Simulation summary

amorphous SiO2 surface with an OH density of 4.1 nm⁻², reaction O-[C4H12NSi]* + HfCp2Cl2 → O-Hf(C5H5)2Cl* + [C4H12NSi]Cl (HfCp2Cl2 = dichlorobis(cyclopentadienyl)hafnium) at a full inhibitor layer of bis(dimethylamino)dimethylsilane (bound by SiMe2(NMe2)2 + H* → SiC4H12N* + C2H7N; 2.1 per nm²), surface cell area 1.45 nm², p = 10 Pa by transition-state theory on optB88-vdW//r2SCAN+rVV10 (remark: not checked against measurements; a higher saddle may lie on the way; one patch of a glass that a learned potential made; the slab has a lower form; with estimated vibrations) => log10 of the rate constant of the reaction from the adsorbed state in s⁻¹ (250 °C) -19.2